Calculated properties

Tl2BeCl4 (Pnma, no. 62); r2SCAN; V/N: 27 Å3/atom
Si: the Si(001) surface with 2 N and 2 H added, structure 6a4e05; PBEsol; energy change from the start: -0.49 eV
ReTeSe (F-43m, no. 216), H at an interstitial site; r2SCAN+rVV10, against HSE06's band edges; position of the defect's donor level below E_CBM: 0.52 eV; acceptor level of interstitial hydrogen above the valence-band maximum: 0.11 eV; deepest defect level measured from the nearest band edge: 0.11 eV
chalcopyrite copper gallium sulfide(101) slab; r2SCAN; E_surf: 0.6 J m-2